{"compound": "(11-25) symmetric tilt grain boundary about the [1-100] axis in hcp Ti", "method": "r²SCAN", "remark": "a lower structure may exist; may depend on the cell's size", "minimum Ti-Ti distance [Å]": 2.54}
{"compound": "MoSi2-type Ti2Zn", "space_group": "I4/mmm", "method": "rev-vdW-DF2", "minimum Ti-Ti distance [Å]": 2.806, "minimum Ti-Zn distance [Å]": 2.757, "minimum Zn-Zn distance [Å]": 2.985}
{"compound": "Ti at the symmetric (10-13)[1-210] tilt GB in Ru (hcp)", "system": "taking the place of ruthenium atoms, 4.5 solute atoms per square nanometre", "method": "r²SCAN", "minimum Ti-Ti distance [Å]": 2.70, "shortest Ti–Ru interatomic distance [Å]": 2.74, "Bader charge of the Ti solute [e]": 1.35, "expansion normal to the boundary relative to the clean boundary [Å]": 0.05}